Calculations on Fe5B2 (Cmmm) with DFT (r2SCAN) yield a V/N of 9.7 Å^3/atom. Calculations on Tl₂PbHgCl₆ (R3, no. 146) with r2SCAN+rVV10 yield a V/N of 30.1 Å^3/atom.